Computed values

formula & symmetry & system & theory & result \\
\hline
ordered Sc0.4In0.2Al0.4N & R-3m, #166 & +4.5% biaxial strain in the (0001) plane, other dimensions held & DFT-PBEsol & mean nearest-neighbor separation 2.216 Å; minimum distance from In to its nearest neighbors 2.349 Å; largest In–ligand distance in the first coordination shell 2.349 Å \\
HfTi3O8 & Immm & +2% uniaxial strain along [010], other dimensions held & DFT-PBE & mean nearest-neighbor separation 1.973 Å; minimum distance from Hf to its nearest neighbors 2.074 Å; largest Hf–ligand distance in the first coordination shell 2.123 Å \\
ordered In0.375Al0.625As & Cm, #8 & on the lattice of In3Al5P8 & DFT-PBEsol & mean nearest-neighbor separation 2.398 Å; mean As-site bond distance (CN = 4) 2.436 Å \\
4H-Ag & P63/mmc & +4.5% shear strain between [0001] and [11-20] & DFT-r2SCAN & mean nearest-neighbor separation 2.856 Å; minimum distance from Ag to its nearest neighbors 2.856 Å; largest Ag–ligand distance in the first coordination shell 2.962 Å \\
ordered Ge0.25Si0.75 & Cm, #8 & -3% biaxial strain in the (001) plane, other dimensions held & DFT-PBEsol & mean nearest-neighbor separation 2.316 Å; minimum distance from Si to its nearest neighbors 2.301 Å; largest Si–ligand distance in the first coordination shell 2.378 Å \\
Sc3PO7 & R3m, #160 & on the lattice of Ga3PO7 & DFT-PBEsol & mean nearest-neighbor separation 1.716 Å; mean Sc-site bond distance (CN = 5) 1.961 Å \\
ordered Hf0.4Ti0.6N & R-3m, #166 & +2% biaxial strain in the (0001) plane, other dimensions held & DFT-PBE & mean nearest-neighbor separation 2.206 Å; minimum distance from Ti to its nearest neighbors 2.176 Å; largest Ti–ligand distance in the first coordination shell 2.214 Å \\
Ru7Ir3 & P3m1, #156 & +1.12% shear strain between [11-20] and [1-100] & DFT-PBEsol & mean nearest-neighbor separation 2.629 Å; minimum distance from Ru to its nearest neighbors 2.595 Å; largest Ru–ligand distance in the first coordination shell 2.714 Å \\
InGaO3 & Cm, #8 & +3% uniaxial strain along [001], other dimensions held & DFT-PBEsol & mean nearest-neighbor separation 1.970 Å; minimum distance from Ga to its nearest neighbors 1.876 Å; largest Ga–ligand distance in the first coordination shell 2.115 Å \\
SnSi2 & P-3m1, #164 & on the lattice of GeSi2 & DFT-PBEsol & mean nearest-neighbor separation 2.342 Å; mean Sn-site bond distance (CN = 4) 2.593 Å \\
CdZn2O3 & Imm2, #44 & +1.5% biaxial strain in the (100) plane, other dimensions held & DFT-PBE & mean nearest-neighbor separation 2.058 Å; minimum distance from Zn to its nearest neighbors 2.017 Å; largest Zn–ligand distance in the first coordination shell 2.037 Å \\
AlN & - & on the lattice of GaN & DFT-PBEsol & mean nearest-neighbor separation 1.941 Å; mean Al-site bond distance (CN = 4) 1.947 Å \\
LaFePtGe2 & I-4m2, #119 & +3% biaxial strain in the (001) plane, other dimensions held & DFT-PBE & mean nearest-neighbor separation 2.702 Å; minimum distance from Ge to its nearest neighbors 2.530 Å; largest Ge–ligand distance in the first coordination shell 2.717 Å \\
ordered Hf0.4Zr0.2Ti0.4N & R-3m, #166 & +1.5% uniaxial strain along [0001], other dimensions held & DFT-PBE & mean nearest-neighbor separation 2.214 Å; minimum distance from N to its nearest neighbors 2.179 Å; largest N–ligand distance in the first coordination shell 2.279 Å \\
MoB4 & Pnnm, #58 & on the lattice of CrB4 & DFT-r2SCAN & mean nearest-neighbor separation 1.755 Å; mean Mo-site bond distance (CN = 12) 2.180 Å \\
HfSnSiGeTe8 & - & sheet & DFT-PBE & mean nearest-neighbor separation 2.745 Å; thickness excluding van der Waals radii 6.502 Å; a-axis lattice constant 4.069 Å; lattice parameter b 11.65 Å; mean Sn-site bond distance (CN = 8) 3.238 Å \\